Simulation summary

gas-phase reaction Fe(iPr-fmd)2 → Fe(iPr-fmd) + iPr-fmd, iPr-fmd: N,N'-diisopropylformamidinato by PBE0-D3(BJ) => Fe-N bond length to the leaving ligand in the reactant 2.045 angstrom, total Wiberg-Mayer bond order to the dissociating ligand 0.68, q_Bader(LG), reactant (LG = leaving group) -0.65 e, unrelaxed electronic dissociation energy 456 kJ mol⁻¹
the reaction Ir(MeCp)(chd)* → Ir(MeCp)* + chd* on Ir(111), chd: 1,3-cyclohexadiene by optB88-vdW//rev-vdW-DF2 (remark: this method puts whole depositions too far uphill) => reaction energy for separately adsorbed reactants and products -3.00 eV
β-Si3N4(0001), surface coverage 6.0 NH2 nm⁻² and 6.0 NH nm⁻², reaction N-SiCl3* + N2H4 → N-SiCl2(NHNH2)* + HCl (co-reactant's ligand exchange; following N-H* + SiCl4 → N-SiCl3* + HCl; the grafted Si is bonded to one NH of the surface), periodic surface cell, 1.50 nm² by rev-vdW-DF2//r2SCAN+rVV10 (remark: not checked against measurements) => precursor-state adsorption energy before reaction (negative = bound) -0.62 eV, overall reaction energy at the best site found, separated reactants to separated products 0.16 eV
dissociation of adsorbed SiBr2N(CH3)2 into adsorbed N(CH3)2 and SiBr2 on the Si-terminated (112) surface of tetragonal WSi2 by optB88-vdW//rev-vdW-DF2 (remark: the same calculation in rev-vdW-DF2 missed its lab check) => activation energy from the adsorbed reactant 0.18 eV
H-terminated Si(100)-(2×1), one H per surface dimer atom, reaction Si-H* + MoCl5 → Si-Cl* + MoHCl4 at a full inhibitor layer of butylphosphonic acid (bound by BuPO3H2 + H* → PC4H10O3* + H2; 5.1 per nm²), less one molecule per cell,, 1.18 nm² supercell, gas pressure 10 Pa by transition-state theory on HSE06-D3(BJ)//r2SCAN+rVV10 (remark: not checked against measurements; a structure isn't fully relaxed; from a constrained structure, not a true saddle; its electronic state is in doubt; with estimated vibrations) => log10 of the site-normalized net reaction rate in s⁻¹ at 250 °C, with competing channels neglected -13.9, log10 of the site-normalized net reaction rate in s⁻¹ at 400 °C, with competing channels neglected -10.9, log10 of the site-normalized net reaction rate in s⁻¹ at 550 °C, with competing channels neglected -9.0
gaseous InH3(NMe3), name: trihydrido(trimethylamine)indium by ωB97M-V//ωB97X-D3(BJ) => weight of H-centered 1s orbitals in the vertical-ionization hole orbital 67 %, weight of In-centered 5p orbitals in the vertical-ionization hole orbital 28 %, rms radius of the hole orbital for vertical ionization 1.8 angstrom
bare C54-TiSi2(001), reaction [C5H4N]* + MoO2Cl2 → Cl* + [C5H4N]MoO2Cl* at a full inhibitor layer of pyridine (bound by pyridine → C5H4N* + H*; 3.8 per nm²), 1.57 nm² cell by rev-vdW-DF2//r2SCAN+rVV10 (remark: not checked against measurements; from a constrained structure, not a true saddle; the slab has a lower form) => ETS relative to the separated reactants 0.00 eV
Ta (Im-3m), H migration by the interstitial mechanism, no tunneling by r2SCAN + harmonic transition-state theory (remark: this method missed its lab check on activation energies) => deuterium-to-hydrogen diffusivity ratio at 100 °C 0.66, deuterium-to-hydrogen diffusivity ratio at 400 °C 0.71, deuterium-to-hydrogen diffusivity ratio at 800 °C 0.71